Crystal, Space group, System, Functional, Result
strontium aluminum niobate (Sr2AlNbO6), Fm-3m, -, the Bethe-Salpeter equation (on r2SCAN's bands), binding energy of the lowest singlet exciton by the Bethe-Salpeter equation 0.885 eV; height of the lowest singlet exciton above the lowest triplet 217.5 meV
ordered Ba0.5Sr0.5Hf0.5Ti0.5O3, P4mm, -, the Bethe-Salpeter equation (on r2SCAN's bands), binding energy of the lowest singlet exciton by the Bethe-Salpeter equation 0.339 eV; height of the first bright exciton above the lowest singlet 0.000 meV; total oscillator strength of the first bright exciton 0.57 per nm³; best-polarised oscillator strength of the first bright exciton 0.8 per nm³; height of the lowest singlet exciton above the lowest triplet 18.3 meV
rubidium zinc chloride (Rb2ZnCl4), Pnma, -, the Bethe-Salpeter equation (on r2SCAN's bands), binding energy of the lowest singlet exciton by the Bethe-Salpeter equation 1.024 eV; height of the first bright exciton above the lowest singlet 0.000 meV; separation of the lowest singlet from the first that isn't dark 0.000 meV; total oscillator strength of the first bright exciton 1.53 per nm³; best-polarised oscillator strength of the first bright exciton 4.6 per nm³; height of the lowest singlet exciton above the lowest triplet 387.1 meV
RbSbO2, C2/c, -, the Bethe-Salpeter equation (on r2SCAN's bands), binding energy of the lowest singlet exciton by the Bethe-Salpeter equation 0.680 eV; height of the lowest singlet exciton above the lowest triplet 394.4 meV
PdMoO4, P4_2/m, -, the Bethe-Salpeter equation (on r2SCAN's bands), binding energy of the lowest singlet exciton by the Bethe-Salpeter equation 1.078 eV; height of the first bright exciton above the lowest singlet 907 meV; total oscillator strength of the first bright exciton 0.16 per nm³; best-polarised oscillator strength of the first bright exciton 0.5 per nm³; height of the lowest singlet exciton above the lowest triplet 462.9 meV
Cs2S2O5, C2/c, gap: G0W0, the Bethe-Salpeter equation (on r2SCAN's bands), binding energy of the lowest singlet exciton by the Bethe-Salpeter equation 2.371 eV; height of the first bright exciton above the lowest singlet 142 meV; separation of the lowest singlet from the first that isn't dark 142 meV; total oscillator strength of the first bright exciton 1.22 per nm³; best-polarised oscillator strength of the first bright exciton 3.7 per nm³; height of the lowest singlet exciton above the lowest triplet 1165.0 meV
PSCl, Ama2, -, the Bethe-Salpeter equation (on r2SCAN's bands), binding energy of the lowest singlet exciton by the Bethe-Salpeter equation 0.710 eV; height of the first bright exciton above the lowest singlet 0.000 meV; total oscillator strength of the first bright exciton 2.07 per nm³; best-polarised oscillator strength of the first bright exciton 6.2 per nm³; height of the lowest singlet exciton above the lowest triplet 528.8 meV
bismuth(III) chloride (BiCl3), R-3, -, the Bethe-Salpeter equation (on r2SCAN's bands), binding energy of the lowest singlet exciton by the Bethe-Salpeter equation 1.055 eV; height of the first bright exciton above the lowest singlet 394 meV; total oscillator strength of the first bright exciton 0.20 per nm³; height of the lowest singlet exciton above the lowest triplet 230.7 meV
α-NaOH, Cmcm, -, the Bethe-Salpeter equation (on r2SCAN's bands), binding energy of the lowest singlet exciton by the Bethe-Salpeter equation 1.326 eV; height of the first bright exciton above the lowest singlet 0.000 meV; total oscillator strength of the first bright exciton 1.85 per nm³; best-polarised oscillator strength of the first bright exciton 5.6 per nm³; height of the lowest singlet exciton above the lowest triplet 243.9 meV
ordered Mg0.75Zn0.25O, Cmmm, -, the Bethe-Salpeter equation (on r2SCAN's bands), binding energy of the lowest singlet exciton by the Bethe-Salpeter equation 0.423 eV; height of the first bright exciton above the lowest singlet 387 meV; height of the lowest singlet exciton above the lowest triplet 130.9 meV
Hg3(SO4)S2, R3m, -, the Bethe-Salpeter equation (on r2SCAN's bands), binding energy of the lowest singlet exciton by the Bethe-Salpeter equation 0.560 eV; height of the first bright exciton above the lowest singlet 516 meV; height of the lowest singlet exciton above the lowest triplet 38.1 meV
rhombohedral barium metatitanate, -, -, the Bethe-Salpeter equation (on r2SCAN's bands), binding energy of the lowest singlet exciton by the Bethe-Salpeter equation 0.361 eV; height of the first bright exciton above the lowest singlet 35 meV; separation of the lowest singlet from the first that isn't dark 35 meV; total oscillator strength of the first bright exciton 1.50 per nm³; best-polarised oscillator strength of the first bright exciton 2.2 per nm³; height of the lowest singlet exciton above the lowest triplet 44.8 meV